First-principles data

HSE06 predicts that ZnHf$_{4}$InC$_{2}$ [P-6m2, hexagonal] (on the lattice of MgHf4InC2) has a density of states within about 0.2 eV of the Fermi level of 0.339 states/eV per atom.
PBEsol gives Ba$_{2}$IrO$_{4}$ [I4/mmm, tetragonal] (+2.4% shear strain between [100] and [001]) a density of states within about 0.2 eV of the Fermi level of 0.512 states/eV per atom, an energy relative to the unstrained cell of 1.161 meV/atom and a shear stress of 1.038 GPa.
vdW-DF2 predicts that LuCu$_{4}$Ga [Cmmm, orthorhombic] has a density of states within about 0.2 eV of the Fermi level of 0.435 states/eV per atom.
LDA predicts that CuAgHgSnSe$_{2}$Te$_{2}$ [C2, monoclinic] has a density of states within about 0.2 eV of the Fermi level of 0.112 states/eV per atom.
mBEEF gives YMo$_{2}$Al$_{4}$ [I4/mmm, tetragonal] a density of states within about 0.2 eV of the Fermi level of 0.446 states/eV per atom.
LDA gives CrB-type scandium monosilicide a density of states within about 0.2 eV of the Fermi level of 0.545 states/eV per atom and a mean Fermi velocity of 4.038 10⁵ m/s.
r2SCAN+SOC predicts that KAgAlF$_{6}$ [C2, monoclinic] has a density of states within about 0.2 eV of the Fermi level of 0.620 states/eV per atom.
r²SCAN gives TiRhCu$_{2}$ [I4/mmm, tetragonal] a density of states within about 0.2 eV of the Fermi level of 0.400 states/eV per atom and a mean Fermi velocity of 4.043 10⁵ m/s.
LDA predicts that niobium monoxide (NbO) [Pm-3m, cubic] has a density of states within about 0.2 eV of the Fermi level of 0.389 states/eV per atom.
r²SCAN gives Cs2Co4Se3S [Amm2] a density of states within about 0.2 eV of the Fermi level of 0.530 states/eV per atom, a spin polarisation near the Fermi level of -75.25 % and a largest spin moment on one atom of 2.239 μB.
PBEsol gives W$_{2}$CoNi [Pmm2, orthorhombic] a density of states within about 0.2 eV of the Fermi level of 0.678 states/eV per atom, a mean Fermi velocity of 3.966 10⁵ m/s, a shear modulus (Hill average) of 100.3 GPa, a Young's modulus (Hill average) of 270.6 GPa, a Poisson's ratio (Hill average) of 0.349 and a longitudinal speed of sound in a polycrystal of 5.238 km/s.
HSE06 predicts that Sr2ZnGa3 [Cm] has a density of states within about 0.2 eV of the Fermi level of 0.282 states/eV per atom.